Calculated properties

[ωB97M-V/SMD//B3LYP-D4 with no outer waters] aqueous [As(C₂H₃O₂)₂(OH)] complex, trigonal pyramidal, singlet, ligand bound by 2 carboxyl O; ligand, in any protonation state: acetate: Wiberg bond order, As–carboxyl O (minimum) = 0.64, largest Wiberg bond index between As and a carboxyl O of the ligand = 0.68, bond order between arsenic and coordinated OH⁻ from Wiberg analysis = 0.87
[r2SCAN] C on Si's site with added F near the interface of nitrided SiO2 on the polar faces of 4H-SiC, 0.7 Å into the 4H-SiC from interface 1, the Si face, (0001), of 4H-SiC against nitrided SiO2 (remark: one site in one model; not checked against measurements): binding energy (positive if bound) relative to interstitial F 7.3 Å into the 4H-SiC, Fermi level at the VBM of 4H-SiC = 6.12 eV, energy to release F into an interstitial site 7.3 Å into 4H-SiC, Fermi level mid-gap in 4H-SiC = 5.21 eV, binding energy (bound if positive) versus interstitial F at a depth of 7.3 Å in 4H-SiC, Fermi energy at the CBM of 4H-SiC = 5.07 eV
[rev-vdW-DF2] reaction Ru(acac)2(CO)2* → Ru(acac)(CO)2* + acac* on Ru(10-15), acac: acetylacetonate (remark: the barrier may be far too high, as the path may not begin at the reactant's lowest pose; DFT didn't follow the whole path): ΔE_ZPE‡ for the forward reaction = -0.05 eV
[HSE06-D3(BJ)//r2SCAN+rVV10 with a CCSD(T) cluster correction] Cl-covered Ge(001)-2×1, reaction H(g) + Cl* → HCl(g) (abstraction by a radical) at a surface Sn atom next to Ge, 2.56 nm² cell (remark: not checked against measurements): precursor-state adsorption energy before reaction (negative = bound) = -0.02 eV, E_rxn (separated products vs. separated reactants) = -1.13 eV, ΔE_rxn from the separated reactants to the adsorbed products, prior to desorption = -1.38 eV, desorption energy of the volatile product = 0.25 eV
[BEEF-vdW on rev-vdW-DF2 geometries] pristine (110) face of RuO₂, ordered monolayer of the thiol C4H10S (R-SH → RS* + H*, R = butyl, H* on a surface anion), 2.55 molecules per nm², 1 per cell (remark: not checked against measurements; r2SCAN+rVV10's magnetism here may be an artefact): φ (uncoated substrate) = 5.78 eV
[DD-PBE0 on HSE06 geometries] Si-I, substitutional Se atom complexed with Ni in an interstitial position, charge +1, spin 1/2, about Cs symmetry, nucleus: Si with 4 Si at 2.35 to 2.36 Å, 9.17 Å from the atom with the most spin (remark: probably depends on the cell's size): local spin population from Voronoi analysis = 0.010 electrons
[rev-vdW-DF2] bare WC(0001), ending in W, ordered monolayer of the thiol C18H38S (R-SH → RS* + ½ H2, R = octadecyl), 3.9 molecules per nm², 2 per cell (remark: this kind of calculation missed its lab check; such changes were mostly too negative): change in work function after coating (Δφ) = -2.18 eV
[HSE06 ΔSCF on r2SCAN geometries] amorphous InGaZnO_x (In/Ga/Zn molar ratio 2/1/3), O atom (neighbours Zn at 2.08 Å (which has 4 O), In at 2.11 Å (4 O), In at 2.11 Å (5 O), In at 2.35 Å (6 O); 1.98 Å from the defect) at an O vacancy (charge +2; the missing O was bonded to 2 In and 2 Zn; nearest metals Zn at 2.1 Å, In at 2.3 Å, In at 2.3 Å, Zn at 2.4 Å and Zn at 3.5 Å) (remark: not checked against measurements; a learned potential made the glass; without the cell's charged background, about 0.2 eV higher per unit of positive charge): EB(O 1s) − ⟨EB(O 1s, defect-free film)⟩ = -0.03 eV
[optB88-vdW//rev-vdW-DF2] WOF adsorbate on a tetragonal WSi₂(112) slab with Si termination and a pre-existing F adlayer of 9.6 atoms nm⁻², 1.24 nm² cell (remark: the same calculation in rev-vdW-DF2 missed its lab check on clean surfaces; the surface itself rearranges; the layer rearranges into a higher form than its reference, and a lower one may exist; may include a further rebuilding of the surface): adsorption energy, with more negative values meaning stronger binding = -5.40 eV, ΔE_ads relative to the clean surface (positive = weaker adsorption) = 0.39 eV
[r2SCAN-D4/SMD//B3LYP-D4 with 12 explicit outer waters] reaction [Bi(CH₃N₅)(OH)(H₂O)₄]²⁺ ⇌ [Bi(CH₃N₅)(OH)₂(H₂O)₃]⁺ + H⁺ in aqueous solution, ligand, in any protonation state: 5-aminotetrazolate (remark: the same calculation in ωB97M-V/SMD missed its lab check; the method's mean absolute error on like measurements is 2.6 log units): acidity constant pK_a at 25 °C = -0.8
[CCSD(T)//ωB97X-D3(BJ)] bond scission in a free Fe(O₂CH)₂ molecule to form Fe(O₂CH) and O₂CH (remark: not checked against measurements; a ground state's spin is unsure): energy required to break the bond at T = 0 K = 5.17 eV
[PBEsol on HSE06 geometries] zinc-blende GaP in F-43m, Si on Ga's site next to a vacancy of Ga, charge +1, spin 3/2, about Cs symmetry, nucleus: Ga with 4 P at 2.34 to 2.39 Å, 5.98 Å from the atom with the most spin, mean of 2 alike (remark: the ground state is unsure; not a gapped ground state in this method): local spin population from Voronoi analysis = 0.014 electrons
[PBEsol on HSE06 geometries] β-Ga₂O₃, substitutional Mo on the Ga site, charge +2, spin 1/2, on the Ga site with 6 O at a mean 2.00 Å, about Cs symmetry, nucleus: Mo with 6 O at 1.90 to 2.09 Å, part of the defect and with the most spin: local spin population from Voronoi analysis = 0.762 electrons
[HISS] α-quartz SiO₂ in P3₂21, vacant Si site complexed with H in an interstitial position, net spin 2 μB at charge +1 and 1 μB at charge 0 (remark: one vibration describes it poorly; such barriers missed their lab check, and real ones can be far lower): classical activation energy for electron capture at charge +1, from the CC diagram = 1.46 eV, ΔEb for e⁻ capture (Marcus), initial charge state +1 = 0.40 eV, classical hole trapping barrier from configuration-coordinate potential energy curves, defect charge 0 before capture = 0.01 eV, ΔEb for h⁺ capture (Marcus), initial charge state 0 = 0.03 eV
[HSE06] monoclinic HfO₂ in P2₁/c, W in an interstitial position, net spin 0 μB at charge +6 and 1 μB at charge +5 (remark: an unsure charge correction; such values missed their lab check): emission FWHM at 0 K for electron capture in charge state +6 = 0.51 eV
[LAK ΔSCF on r2SCAN geometries] amorphous Ga-Zn-O with Ga:Zn = 1:1, O atom (neighbours Ga at 1.89 Å (which has 4 O), Ga at 1.89 Å (4 O), Zn at 2.09 Å (5 O), Zn at 2.16 Å (4 O)), defect-free, quenched sample 5 (remark: not checked against measurements; a learned potential made the glass): EB(O 1s) − ⟨EB(O 1s, defect-free film)⟩ = 0.45 eV